(ScxAl1−x)2O3 (x = 0.9375) in Ia-3, randomly mixed alloy by r2SCAN meta-GGA (remark: The cell didn't keep the structure that is given, since the atoms of one kind of site moved 0.12 Å together, so its values are those of a distorted form) → mixing enthalpy 15.7 meV atom⁻¹, interaction parameter Ω 0.670 eV per shared site, density ρ 3.85 g/cm³, relative excess volume V^E/V_Vegard 0.1 %
Mg0.636Zn0.364Te in P63mc, random alloy by r2SCAN+rVV10 → mixing enthalpy 14.4 meV atom⁻¹, interaction parameter Ω 0.124 eV per shared site, density ρ 4.41 g/cm³, relative excess volume V^E/V_Vegard 0.0 %
SrHf0.5Sn0.5O3 in I4/mcm, random alloy by r2SCAN meta-GGA (remark: The cell didn't keep the structure that is given, since the atoms of one kind of site moved 0.32 Å together, so its values are those of a distorted form) → mixing enthalpy -10.5 meV atom⁻¹, interaction parameter Ω -0.210 eV per shared site, density ρ 7.00 g/cm³, relative excess volume V^E/V_Vegard 0.1 %
LaInxSc1−xO3 (x = 0.75) in Pnma, randomly mixed alloy by r2SCAN meta-GGA → mixing enthalpy 0.7 meV atom⁻¹, interaction parameter Ω 0.019 eV per shared site, density ρ 6.80 g/cm³, relative excess volume V^E/V_Vegard 0.0 %